{"formula": "RuAl", "sg": "Pm-3m", "case": "nitrogen interstitial (N_i), ground-state configuration, N adjacent to 2 Al and 4 Ru", "xc": "DFT-r2SCAN", "vibrational energy ħω of N in the fixed host (lowest of three modes) [meV]": 62, "vibrational energy ħω of N in the fixed host (middle of three modes) [meV]": 62, "vibrational energy ħω of N in the fixed host (highest of three modes) [meV]": 94}